Task: estimate the HSE06 on r2SCAN geometries result for an O atom (bonded to 1 In, 2 Ga and 1 Zn; 3.07 Å from the defect) at interstitial H (charge -1; as H on metal; nearest metals Zn at 1.7 Å, In at 1.8 Å, Ga at 2.9 Å, Zn at 3.0 Å and In at 3.2 Å) in amorphous form of InGaZnO<sub>4</sub> (remark: such values missed their lab check; a learned potential made the glass; usually not the lowest form at this charge; includes a lasting rearrangement of the glass).
Answer: ¹⁷O quadrupole coupling constant (C_Q) -2.54 MHz

Task: estimate the r2SCAN+rVV10 result for 1L-BN on polar 1L-CuBiP<sub>2</sub>Se<sub>6</sub> (√7×√7/1×1 supercell, twist angle 19°, polar layer strained to match, its polarization pointing away from BN, which is on its Cu-free side) (remark: not checked against measurements).
Answer: VB offset (positive when the BN edge lies above the polar layer's) -0.201 eV, BN VBM vs. vacuum below the polar layer -5.928 eV, CB offset of BN measured from the polar layer's CB edge 3.593 eV and energy of the BN conduction band bottom minus the vacuum energy under the polar layer -0.495 eV

Task: estimate the RPBE result for P_Mo at the (114)[1-10] symmetric tilt grain boundary in C11b MoSi<sub>2</sub> (0.81 nm² per solute atom) (remark: not checked against measurements; a lower, rearranged form isn't counted; the fracture surfaces are metastable).
Answer: Δ(2γ_int) per solute atom in the Rice-Wang model, solute at its most stable site on either fracture surface (negative = embrittling) -3.67 eV

Task: estimate the rev-vdW-DF2 result for the F_Al point defect in the uppermost plane of the Al-terminated (110) facet of γ-TiAl (hkl relative to the 4-atom cell axes, relaxed F position is off-site).
Answer: vertical offset of F above the highest atoms of the clean substrate 0.28 angstrom, Δr(F) relative to the lattice site 2.37 angstrom, shortest F–Al distance 1.92 angstrom, shortest F–Ti distance 2.16 angstrom, QTAIM charge of F -0.90 e and largest shift in a host atom's position 0.25 angstrom

Q: What does HSE06 ΔSCF on r2SCAN+rVV10 geometries give for a surface Si atom (bonded to 3 O, and to N of the adsorbate; 1.4 Å below the adsorbate-free surface's top heavy atom) beside reacted HNCO (turned into CH2NO2 (with OH from the slab, on Si)) on α-cristobalite SiO2(101) with 4.9 single silanols per nm² (coverage 0.61 per nm²) (remark: its lab check passed, but had no case like this; other products may be lower)?
A: The silicon 2p3/2 ionisation energy referred to the adsorbate-free surface's vacuum level after calibration against a single measured line is 108.71 eV and the Si 2p3/2 CLS relative to the substrate component is 0.02 eV.

Task: estimate the harmonic transition-state theory on r2SCAN+rVV10//rev-vdW-DF2 result for the reaction IrF6* + AlCl3* → IrF5* + AlCl3F* on the Al/Ir-terminated IrAl(110) surface (remark: the same calculation in rev-vdW-DF2 missed its lab check on barriers; only an estimate, as no saddle converged).
Answer: log10 of the reverse rate coefficient in s⁻¹ per surface site at 300 °C, for unit coverages of the reacting species -11.8

Q: What does RPBE//r2SCAN+rVV10 give for the reaction aniline → NHPh* + H* (by N-H scission, with the H going to the surface's O) on (0001)-oriented Ru with a (2×2) superstructure of hcp-bound O (one O per four surface Ru atoms) (1.01 nm² supercell) (remark: not checked against measurements)?
A: The ΔE, separated reactants → adsorbed products is 0.63 eV.

Task: estimate the transition-state theory on rev-vdW-DF2//r2SCAN+rVV10 result for the reaction SiH2(NEt2)2 → SiH(NEt2)2* + H* (SiH2(NEt2)2 = bis(diethylamino)silane) at a full inhibitor layer of butanethiol (bound by BuSH → C4H9S* + ½ H2; 5.9 per nm²) on clean (110) surface of molybdenum (at a gas pressure of 10 Pa, in a 1.54 nm² simulation cell) (remark: not checked against measurements; a surface atom is drawn up, over an unknown barrier; from a constrained structure, not a true saddle; the final products' energy is unknown; with estimated vibrations).
Answer: log10 of the site-normalized net reaction rate in s⁻¹ at 150 °C, with competing channels neglected -76.6, log10 of the site-normalized net reaction rate in s⁻¹ at 250 °C, with competing channels neglected -62.6 and log10 of the site-normalized net reaction rate in s⁻¹ at 350 °C, with competing channels neglected -53.0

Task: estimate the r2SCAN+rVV10 result for a free-standing (111) film of 5 cation layers cut from monoclinic (P21/c) Hf0.5Zr0.5O2 (Hf and Zr in alternate planes, with 2 H2O taken up on each face per 49 Å² cell) (remark: not checked against measurements; sensitive to the arrangement of H).
Answer: average cation Bader charge in cation layer 1 (counted from the surface with the higher vacuum level) 2.66 e, average cation Bader charge in cation layer 2 (counted from the surface with the higher vacuum level) 2.66 e, average cation Bader charge in cation layer 3 (counted from the surface with the higher vacuum level) 2.66 e, average cation Bader charge in cation layer 4 (counted from the surface with the higher vacuum level) 2.66 e and average cation Bader charge in cation layer 5 (counted from the surface with the higher vacuum level) 2.66 e

Q: What does PBE0-D3(BJ)//ωB97X-D3(BJ) give for the MoO<sub>2</sub>⁺ + S + 2e⁻ channel in electron ionization of gaseous MoO<sub>2</sub>S (remark: not checked against measurements)?
A: The thermodynamic energy threshold E<sub>thr</sub> at 0 K is 12.83 eV.

Task: estimate the HSE06 result for Ge<sub>Y</sub> in bixbyite Y<sub>2</sub>O<sub>3</sub> (ground-state configuration in each charge state) (remark: not checked against measurements).
Answer: ΔE<sub>form</sub> at ε<sub>vol</sub> = -1.5% (hydrostatic), q = +1, E<sub>F</sub> at VBM -145 meV, ΔE<sub>form</sub> at ε<sub>vol</sub> = +1.5% (hydrostatic), q = +1, E<sub>F</sub> at VBM 129 meV, change in defect formation energy at -2% biaxial strain in the (001) plane, most favorable orientation, charge state +1, Fermi level at the VBM -229 meV, change in defect formation energy at +2% biaxial strain in the (001) plane, most favorable orientation, charge state +1, Fermi level at the VBM 138 meV, ΔE<sub>form</sub> (-1% strain, uniaxial stress ∥ [110], q = +1, E<sub>F</sub> at VBM, most stable orientation) -52 meV and ΔE<sub>form</sub> (+1% strain, uniaxial stress ∥ [110], q = +1, E<sub>F</sub> at VBM, most stable orientation) -1 meV

Q: What does scalar-relativistic CCSD(T) give for the H + Xe system (two neutral atoms in free space) (state: lowest found, energy reference: free atoms) (remark: not checked against measurements)?
A: The interatomic potential at 1.2 Å is 7.274 eV, the interatomic potential at 1.3 Å is 5.132 eV, the interatomic potential at 1.4 Å is 3.679 eV, the interatomic potential at 1.5 Å is 2.678 eV, the interatomic potential at 1.6 Å is 1.975 eV and the interatomic potential at 1.8 Å is 1.104 eV.

Task: estimate the r2SCAN ΔSCF on HSE06 geometries result for a Hf atom (bonded to 6 O at 1.99 to 2.23 Å; at the SiO2/Hf0.5Zr0.5O2 interface nearest the channel's lower face) in a stack of Hf<sub>0.5</sub>Zr<sub>0.5</sub>O<sub>2</sub>/SiO<sub>2</sub>/Si(001) (remark: atoms' shifts narrowly missed their lab check; one small model of the interface; a final state kept from drawing electrons into an empty level; the frozen core made Hf's shifts 21% too large in test molecules).
Answer: Hf 4f CLS vs. mean BE inside a-Hf<sub>0.5</sub>Zr<sub>0.5</sub>O<sub>2</sub> 0.03 eV

Q: What does optB88-vdW//r2SCAN+rVV10 give for the reaction O-H* + HfCl4 → O-HfCl3* + HCl at a full inhibitor layer of ethanol (bound by EtOH + OH* → C2H5O* + H2O; 4.7 per nm²), less one molecule per cell, on amorphous Ta<sub>2</sub>O<sub>5</sub> surface with an OH density of 4.7 nm⁻² (1.27 nm² supercell) (remark: not checked against measurements; one patch of a glass that a learned potential made; the slab has a lower form)?
A: The E<sub>TS</sub> − E(separated reactants) is -1.01 eV, the activation barrier from the adsorbed state is 0.27 eV, the increase in TS energy caused by the inhibitor, relative to the uninhibited surface, each at its best site is 0.33 eV, the ΔE, separated reactants → adsorbed products is -1.47 eV and the ΔE<sub>r</sub> for non-interacting reactants going to non-interacting products is -1.42 eV.

Q: What does PBEsol give for the 180° domain wall on the (21-30) plane in wurtzite SiC (an IDB* broken by a kink at every 2.5 cells, which steps forward by shifting these kinks along, with both directions across the polar axis strained by -2%) (remark: not checked against measurements)?
A: The E<sub>DW</sub> is 594.6 mJ/m², the Peierls barrier of the domain wall per unit area is 397.9 mJ/m² and the difference in polarization between the domains on either side of the wall is 400.1 μC cm⁻².

Task: estimate the r2SCAN+rVV10 result for imidazole adsorbed on amorphous Al2O3 with 7.2 OH per nm² (0.90 intact molecules per nm²) (remark: one small patch, and a learned potential made the glass; the surface is metastable, as it has a lower form).
Answer: min. d(N–Al), adsorbate N to surface Al 2.00 angstrom and largest change in C-N bond length on adsorption -0.014 angstrom

Task: estimate the ωB97X-D3(BJ) result for gaseous Mo(OH)2Br2.
Answer: dipole moment 1.82 D

Q: What does a collision-limit estimate on ωB97M(2)//PBE0-D3(BJ) give for the gas-phase reaction SeH(SH) → SeH + SH (remark: not checked against measurements)?
A: The maximum possible log10 k∞ at 200 °C, k∞ in s⁻¹ is -9.6, the maximum possible log10 k∞ at 300 °C, k∞ in s⁻¹ is -5.1 and the maximum possible log10 k∞ at 400 °C, k∞ in s⁻¹ is -1.9.

Task: estimate the transition-state theory on rev-vdW-DF2//r2SCAN+rVV10 result for the reaction OH* + AcOH → OAc* + H2O (AcOH = acetic acid) on amorphous MoO<sub>3</sub> with 4.1 OH/nm² (model of the native oxide on Mo) (at a gas pressure of 10 Pa, in a 1.46 nm² simulation cell) (remark: this method missed its lab check on sticking probabilities; a lower path may exist; one patch of a glass that a learned potential made).
Answer: log10 of the site-normalized net reaction rate in s⁻¹ at 150 °C, with competing channels neglected 2.6, log10 of the site-normalized net reaction rate in s⁻¹ at 250 °C, with competing channels neglected 2.2, log10 of the site-normalized net reaction rate in s⁻¹ at 350 °C, with competing channels neglected 1.8 and log10 of the site-normalized net reaction rate in s⁻¹ at 450 °C, with competing channels neglected 1.4

Task: estimate the B2GP-PLYP-D3(BJ)//ωB97X-D3(BJ) result for the gas-phase dissociative ionization e⁻ + CFI → CF + I⁺ + 2 e⁻ (remark: this method's mean absolute error is over its lab check's limit).
Answer: thermodynamic energy threshold E<sub>thr</sub> at 0 K 12.10 eV

Task: estimate the RPBE//rev-vdW-DF2 result for W(110) with adsorbed HCl (remark: the same calculation in rev-vdW-DF2 missed its lab check).
Answer: binding energy to the surface (negative if bound) 0.07 eV

Task: estimate the r2SCAN ΔSCF on r2SCAN+rVV10 geometries result for an O atom (bonded to H and C, and to Hf of the surface; donating an H bond to O) of intact adsorbed acetic acid on pristine (001) facet of m-HfO<sub>2</sub> (areal coverage of 0.95 per square nanometer) (remark: not checked against measurements; the surface is metastable, as it has a lower form; at best metastable, as a reacted form is lower; a bond of the surface opens).
Answer: O 1s core-level shift (CLS) from the O with H and C as bonded neighbors in an isolated AcOH molecule -1.43 eV, initial-state part of the O 1s shift (relative to O bonded to H and C in gaseous AcOH) 0.63 eV and final-state (screening) part of the O 1s shift (relative to O bonded to H and C in gaseous AcOH) -2.06 eV

Q: What does r2SCAN give for La<sub>2</sub>Pd<sub>2</sub>Pb (P4/mbm) (r2SCAN-optimized geometry)?
A: The specific Sharvin conductance, (001) plane is 0.380 ×10¹⁵ S/m², the specific Sharvin conductance, (100) plane is 0.336 ×10¹⁵ S/m², the specific Sharvin conductance, (110) plane is 0.344 ×10¹⁵ S/m², the specific Sharvin conductance, (101) plane is 0.392 ×10¹⁵ S/m² and the specific Sharvin conductance, (111) plane is 0.395 ×10¹⁵ S/m².

Q: What does r2SCAN+rVV10 give for Nb_Ti at the 180° (100) domain wall in tetragonal BaTiO<sub>3</sub> (a and b constrained to SrTiO<sub>3</sub> substrate values, total defect charge q = +1, defect at x, y, z = (0.5, 0.5, 0.5) in the non-polar parent phase cell, one per 65 Å² of wall area)?
A: The shortest Nb bond length at the most stable site at the domain wall is 1.91 angstrom, the Bader charge of Nb at its most stable site at the domain wall is 2.81 e, the shortest Nb bond length in the preferred domain is 1.90 angstrom and the Bader charge of Nb in its preferred domain is 2.81 e.

Task: estimate the HSE06 ΔSCF on r2SCAN geometries result for As<sub>Si</sub> in β-Si<sub>3</sub>N<sub>4</sub> (P6<sub>3</sub>/m) (charge -1, atom: N with 2 Si at 1.72 Å and 1 As at 1.90 Å, 1.8 Å from the defect) (remark: such values missed their lab check).
Answer: N 1s BE shift referenced to the same crystallographic site in the pristine host -0.80 eV and ΔE<sub>B</sub>(N 1s) relative to the perfect-crystal N site average -0.69 eV

Task: estimate the HISS result for a-In-Ga-Zn-O (In:Ga:Zn = 3:1:1) containing an H_i defect (simulation cell of 168 atoms, sample ID 2) (remark: a learned potential made the glass; not checked against measurements).
Answer: level depth E<sub>C</sub> − ε(+1/-1) with each charge at its own most stable site (charge -1 limited to the hydride form) -0.65 eV and E<sub>C</sub> − ε(+1/-1) with each charge state at its lowest-energy site -0.65 eV

Task: estimate the PBEsol result for the asymmetric 61.9° grain boundary (1 -5 5)/(-7 -1 1) (Σ17) in fluorite AuAl2 (remark: not checked against measurements).
Answer: excess energy of the grain boundary per unit area 0.79 J m⁻²

Task: estimate the B2GP-PLYP-D3(BJ)//ωB97X-D3(BJ) result for the reaction GaH<sub>3</sub>(CO)(g) → GaH<sub>2</sub>(CO)(g) + H(g) (remark: not checked against measurements).
Answer: BDE at 0 K 3.15 eV

Q: What does ωB97M-V/SMD//B3LYP-D4 with 12 explicit outer waters and a learned potential's vibrations give for the aqueous conversion of [Hf(C3H2O4)(OH)2(H2O)4] (dodecahedral, singlet, ligand bound by 2 carboxyl O) to [Hf(C3H2O4)(OH)2(H2O)3] (pentagonal bipyramidal, singlet, ligand bound by 2 carboxyl O) (balanced by liquid water; ligand, in any protonation state: malonate) (remark: not checked against measurements; unsure by about 10 kJ/mol)?
A: The standard-state Gibbs free energy change (25 °C) is 6.0 kJ mol⁻¹.

Task: estimate the transition-state theory with Eckart tunneling on ωB97M-V//ωB97X-D3(BJ) result for Nb((CH<sub>3</sub>)<sub>3</sub>CN)(N(CH<sub>3</sub>)<sub>2</sub>)3 + NH<sub>3</sub> → Nb((CH<sub>3</sub>)<sub>3</sub>CNH)(N(CH<sub>3</sub>)<sub>2</sub>)3(NH<sub>2</sub>) (addition, gas phase) (remark: not checked against measurements; may be far slower at low pressure).
Answer: base-10 logarithm of the limiting high-pressure rate constant k<sub>∞</sub> in cm³ molecule⁻¹ s⁻¹ at 100 °C -23.8, base-10 logarithm of the limiting high-pressure rate constant k<sub>∞</sub> in cm³ molecule⁻¹ s⁻¹ at 200 °C -21.7, base-10 logarithm of the limiting high-pressure rate constant k<sub>∞</sub> in cm³ molecule⁻¹ s⁻¹ at 300 °C -20.2 and base-10 logarithm of the limiting high-pressure rate constant k<sub>∞</sub> in cm³ molecule⁻¹ s⁻¹ at 400 °C -19.2

Q: What does PBEsol on HSE06 geometries give for Au on Zn's site in wurtzite ZnO (P63mc) (charge +2, spin 1/2, about Cs symmetry, nucleus: O with 1 Au at 2.02 Å and 3 Zn at 2.02 to 2.05 Å, 2.79 Å from the atom with the most spin)?
A: The isotropic ¹⁷O hyperfine constant A<sub>iso</sub> is -0.59 MHz, the axial component of the ¹⁷O hyperfine tensor, (A∥ − A<sub>iso</sub>)/2 is -3.04 MHz, the quadrupolar coupling constant χ of oxygen-17 is -5.78 MHz and the Voronoi atomic spin population ρ is 0.014 electrons.

Q: What does LDA give for monoclinic ZrO<sub>2</sub> (P21/c) (on a (011) polar-phase template at -3% epitaxial strain, each phase in its own minimum-energy orientation) (remark: not checked against measurements)?
A: The shortest pseudocubic lattice parameter is 5.057 angstrom, the middle pseudocubic lattice parameter is 5.136 angstrom and the maximum pseudocubic lattice parameter is 5.350 angstrom.